First-principles data

Q: What does r²SCAN + one-dimensional multiphonon theory with HSE06 coupling give for N on Si's site next to a vacancy of Si in diamond cubic Si (space group Fd-3m) (net spin 1 μB at charge 0 and 0 μB at charge -1) (remark: the spin is unsure; such values missed their lab check badly, and real capture can be far faster)?
A: The direct MPE electron capture cross section at 300 K (initial charge 0) is 5.6e-14 cm².

Task: estimate the r²SCAN + one-dimensional multiphonon theory with HSE06 coupling result for Si on N's site next to a vacancy of N in beta-Si3N4 (space group P63/m) (on the N site with 3 Si neighbours at a mean 1.74 Å and the N site with 3 Si neighbours at a mean 1.74 Å, net spin 0 μB at charge -2 and 1 μB at charge -3) (remark: the repulsion is overstated; such values missed their lab check badly, and real capture can be far faster).
Answer: direct MPE electron capture cross section at 300 K (initial charge -2) 1.5e-20 cm²

Q: What does r²SCAN + one-dimensional multiphonon theory with HSE06 coupling give for interstitial Co in monoclinic HfO2 (space group P21/c) (net spin 1 μB at charge -2 and 0 μB at charge -3) (remark: one charge is never the lowest (negative U); may be a broken-symmetry spin state; other routes probably dominate; such values missed their lab check badly, and real capture can be far faster)?
A: The direct MPE electron capture cross section at 300 K (initial charge -2) is 1.5e-21 cm².

Task: estimate the HSE06 + one-dimensional multiphonon theory result for a native O interstitial (Oᵢ) in alpha-quartz SiO₂ (space group P3₂21, no. 154) (net spin 1 μB at charge -1 and 0 μB at charge -2, in a metastable form at charge -1) (remark: the repulsion is overstated; depends on where the coupling is taken; such values missed their lab check badly, and real capture can be far faster).
Answer: direct MPE electron capture cross section at 300 K (initial charge -1) 2.3e-21 cm², direct MPE electron capture cross section at 150 K (initial charge -1) 3.4e-23 cm², direct MPE electron capture cross section at 450 K (initial charge -1) 2.1e-20 cm², electron trapping coefficient at 300 K via direct multiphonon emission, trap charge state -1 prior to capture 3.8e-14 cm³/s and activation energy of the electron capture cross-section near 300 K, charge state -1 0.15 eV

Q: What does DD-r²SCAN + one-dimensional multiphonon theory with HSE06 coupling give for Ga-site Ni (Ni_Ga) in zinc blende GaAs (space group F4̄3m, no. 216) (net spin 2 μB at charge -1 and 1 μB at charge -2) (remark: other routes probably dominate; such values missed their lab check badly, and real capture can be far faster)?
A: The direct MPE electron capture cross section at 300 K (initial charge -1) is 9e-21 cm².

Q: What does HISS + one-dimensional multiphonon theory with HSE06 coupling give for an In monovacancy (V_In) in monoclinic InGaZnO₄ (space group P2/m, no. 10) (with its cations ordered, on the In site with 6 O neighbours at a mean 2.19 Å, net spin 1 μB at charge -2 and 0 μB at charge -3) (remark: from an extrapolated curve; near or past the s-wave limit, so it only shows fast capture; such values missed their lab check badly, and real capture can be far faster)?
A: The direct multiphonon hole capture cross-section at 300 K, charge state -3 is 9e-15 cm².

Task: estimate the HISS + one-dimensional multiphonon theory with HSE06 coupling result for a Si monovacancy (V_Si) in 3C-SiC (net spin 1 μB at charge +1 and 0 μB at charge 0) (remark: the same atoms are lower as another defect; may be a broken-symmetry spin state; the spin is unsure; such values missed their lab check badly, and real capture can be far faster).
Answer: direct multiphonon hole capture cross-section at 300 K, charge state 0 5.6e-15 cm²

Q: What does DD-r²SCAN + one-dimensional multiphonon theory with HSE06 coupling give for Ga-site Cu (Cu_Ga) in wurtzite GaN (net spin 1 μB at charge -1 and 0 μB at charge -2) (remark: other routes probably dominate; such values missed their lab check badly, and real capture can be far faster)?
A: The direct MPE electron capture cross section at 300 K (initial charge -1) is 5.2e-19 cm².

Q: What does HSE06 + one-dimensional multiphonon theory give for Ru on Al's site in wurtzite AlN (space group P63mc) (net spin 2 μB at charge -1 and 3 μB at charge -2) (remark: the spin is unsure; a lower electronic state was found; the carrier changes its orbital on the way; other routes probably dominate; such values missed their lab check badly, and real capture can be far faster)?
A: The direct MPE electron capture cross section at 300 K (initial charge -1) is 7e-21 cm², the direct MPE electron capture cross section at 150 K (initial charge -1) is 1.5e-21 cm², the direct MPE electron capture cross section at 450 K (initial charge -1) is 1.3e-20 cm², the electron trapping coefficient at 300 K via direct multiphonon emission, trap charge state -1 prior to capture is 1.5e-13 cm³/s and the activation energy of the electron capture cross-section near 300 K, charge state -1 is 0.05 eV.

Q: What does DD-r²SCAN + one-dimensional multiphonon theory with HSE06 coupling give for Co on Hf's site in HfZrO4 (space group Pc) (net spin 4 μB at charge -1 and 3 μB at charge -2) (remark: a real capture probably passes through an excited state; the host also self-traps holes; from an extrapolated curve; other routes probably dominate; depends on where the coupling is taken; such values missed their lab check badly, and real capture can be far faster)?
A: The direct multiphonon hole capture cross-section at 300 K, charge state -2 is 3.9e-17 cm².

Q: What does r²SCAN + one-dimensional multiphonon theory with HSE06 coupling give for a vacancy of O in HfSiO4 (space group I41/amd) (net spin 1 μB at charge +1 and 0 μB at charge 0) (remark: one charge is never the lowest (negative U); other routes probably dominate; such values missed their lab check badly, and real capture can be far faster)?
A: The direct MPE electron capture cross section at 300 K (initial charge +1) is 1.8e-23 cm² and the direct multiphonon hole capture cross-section at 300 K, charge state 0 is 1.1e-20 cm².

Task: estimate the DD-r²SCAN + one-dimensional multiphonon theory with HSE06 coupling result for Ag on Ge's site in diamond-cubic Ge (space group Fd-3m) (net spin 1 μB at charge 0 and 2 μB at charge -1) (remark: the spin is unsure; from an extrapolated curve; other routes probably dominate; such values missed their lab check badly, and real capture can be far faster).
Answer: direct multiphonon hole capture cross-section at 300 K, charge state -1 5.4e-17 cm²

Task: estimate the DD-r²SCAN + one-dimensional multiphonon theory with HSE06 coupling result for Al-site Ru (Ru_Al) in corundum (Al₂O₃) (net spin 1 μB at charge -4 and 0 μB at charge -5) (remark: one charge is never the lowest (negative U); an unsure charge correction; the repulsion is overstated; such values missed their lab check badly, and real capture can be far faster).
Answer: direct MPE electron capture cross section at 300 K (initial charge -4) 3.9e-21 cm²

Q: What does HSE06 + one-dimensional multiphonon theory give for In-site Mo (Mo_In) in bixbyite In₂O₃ (on the In site with 6 O neighbours at a mean 2.19 Å, net spin 1 μB at charge +2 and 2 μB at charge +1, in a metastable form at charge +2) (remark: other routes probably dominate; such values missed their lab check badly, and real capture can be far faster)?
A: The direct MPE electron capture cross section at 300 K (initial charge +2) is 1.2e-15 cm², the direct MPE electron capture cross section at 150 K (initial charge +2) is 1.9e-15 cm², the direct MPE electron capture cross section at 450 K (initial charge +2) is 1e-15 cm², the electron trapping coefficient at 300 K via direct multiphonon emission, trap charge state +2 prior to capture is 3e-08 cm³/s and the activation energy of the electron capture cross-section near 300 K, charge state +2 is -0.01 eV.

Q: What does HSE06 + one-dimensional multiphonon theory give for Ga-site Cr (Cr_Ga) in beta-Ga₂O₃ (space group C2/m, no. 12) (on the Ga site with 4 O neighbours at a mean 1.84 Å, net spin 1 μB at charge +2 and 2 μB at charge +1, in a metastable form at charge +1) (remark: the host also self-traps holes; the repulsion is overstated; such values missed their lab check badly, and real capture can be far faster)?
A: The direct multiphonon hole capture cross-section at 300 K, charge state +1 is 3.4e-21 cm², the direct multiphonon hole capture cross-section at 150 K, charge state +1 is 1.3e-22 cm², the direct multiphonon hole capture cross-section at 450 K, charge state +1 is 1.4e-20 cm², the direct multiphonon hole capture coefficient at 300 K for the defect in charge state +1 is 2e-14 cm³/s and the local Arrhenius activation energy of the cross-section for capturing a hole at charge +1, near 300 K is 0.10 eV.

Task: estimate the r²SCAN + one-dimensional multiphonon theory with HSE06 coupling result for O-site Te (Te_O) in monoclinic ZrO₂ (space group P2₁/c, no. 14) (on the O site with 4 Zr neighbours at a mean 2.21 Å, net spin 0 μB at charge +4 and 1 μB at charge +3) (remark: it has rearranged away from the named sites; one charge is never the lowest (negative U); the host also self-traps holes; the repulsion is overstated; such values missed their lab check badly, and real capture can be far faster).
Answer: direct multiphonon hole capture cross-section at 300 K, charge state +3 1.2e-23 cm²

Q: What does r²SCAN + one-dimensional multiphonon theory with HSE06 coupling give for Mn on La's site in hexagonal La2O3 (space group P-3m1) (net spin 4 μB at charge 0 and 5 μB at charge -1) (remark: the carrier changes its orbital on the way; one vibration describes it poorly; the host also self-traps holes; from an extrapolated curve; near or past the s-wave limit, so it only shows fast capture; depends on where the coupling is taken; such values missed their lab check badly, and real capture can be far faster)?
A: The direct multiphonon hole capture cross-section at 300 K, charge state -1 is 2.2e-13 cm².